Simulation summary

a bilayer of GaSe-type Ga2SeTe (Te-Ga-Ga-Se from the bottom) on ZrSe2 in AbC CbbC stacking, sites lettered from the bottom, anions in capitals, strained to a common lattice by DFT (LDA) (remark: not checked against measurements; rough, as the gap is nearly or fully closed) -> energy relative to AbC AccA stacking 88.32 meV per unit cell, distance from the top atomic plane of the lower layer to the bottom atomic plane of the upper layer 3.722 Å, dipole potential step (upper vacuum relative to lower vacuum) 197.8 mV
bilayer of GaSe-type GaInS2 (S-In-Ga-S from the bottom) on PtSe2 in AbC CbbC stacking, stacking written from the bottom layer up, anion sites capitalized, lattice mismatch fully accommodated by strain by rev-vdW-DF2 (remark: not checked against measurements; sensitive to the choice of valence shells) -> energy relative to AbC AccA stacking 83.77 meV per unit cell, distance from the top atomic plane of the lower layer to the bottom atomic plane of the upper layer 3.671 Å
bilayer of GaSe-type Ga2SSe (S-Ga-Ga-Se from the bottom) on PtSe2 in AbC CbbC stacking, stacking written from the bottom layer up, anion sites capitalized, lattice mismatch fully accommodated by strain by rev-vdW-DF2 (remark: not checked against measurements; sensitive to the choice of valence shells) -> energy relative to AbC AccA stacking 77.62 meV per unit cell, distance from the top atomic plane of the lower layer to the bottom atomic plane of the upper layer 3.767 Å
a bilayer of GaSe-type Ga2SSe (S-Ga-Ga-Se from the bottom) on SnS2 in AbC CbbC stacking, sites lettered from the bottom, anions in capitals, strained to a common lattice by r²SCAN+rVV10 (remark: not checked against measurements) -> energy relative to AbC AccA stacking 69.81 meV per unit cell, distance from the top atomic plane of the lower layer to the bottom atomic plane of the upper layer 3.795 Å, dipole potential step (upper vacuum relative to lower vacuum) 236.3 mV